First-principles data

RbCaCl3 (P4/mbm) by r2SCAN (remark: doubtful) -> directional harmonic mean hole mass ⟨1/m_h*⟩⁻¹ 1.782 m_e
Co-Au-In compound Co₇AuIn₄ (P6̄m2) by PET-OMat-S (machine-learned potential) (remark: without LO-TO splitting) -> highest optical phonon frequency at Γ 243 1/cm
PtAu (Pm-3m) by PBEsol -> density of electronic states g(E) within roughly 0.2 eV on either side of the Fermi level 0.762 states/eV per atom, average band velocity magnitude at E_F 4.476 10⁵ m/s
Ta-Ti-Co compound TaTi₃Co₁₂ (Immm), under an applied pressure of 1.5 GPa by MACE-MPA-0 (machine-learned potential) -> cell volume per atom 12 Å³ per atom
Ca2Cu3PdGe2P2 (C2) by PBEsol -> formation energy per atom -0.6 eV per atom
Ba-Sn-Bi compound Ba₂SnBi₅ (I4mm) by BLYP -> density of electronic states g(E) within roughly 0.2 eV on either side of the Fermi level 0.463 states/eV per atom
stannite Cu₂HgSiTe₄ (I4̄2m), under an applied pressure of 1 GPa by r2SCAN0 (remark: doubtful: the k-points may have missed a band edge, or a crossing of bands) -> calculated energy gap 1.7 eV
dimorphite (As₄S₃) (Pnma), +1% isotropic strain within the (001) plane by DD-r2SCANH -> calculated energy gap 3.6 eV
TiTcNiAl (F-43m) by PBEsol (remark: without LO-TO splitting) -> highest optical phonon frequency at Γ 329 1/cm
Zn4HgSeTe4 (P1), +2.4% biaxial strain in the (001) plane, other dimensions held by r2SCAN0 -> calculated E_g (direct) 2.205 eV
ordered Cd₀.₇₅Mg₀.₁₂₅Zn₀.₁₂₅S₀.₇₅Se₀.₂₅ (Fmm2) by r2SCAN -> directional harmonic mean hole mass ⟨1/m_h*⟩⁻¹ 0.393 m_e
ordered Sc₀.₂₅Al₀.₇₅N (R3m) by AK13 (remark: doubtful) -> directional harmonic mean hole mass ⟨1/m_h*⟩⁻¹ 1.215 m_e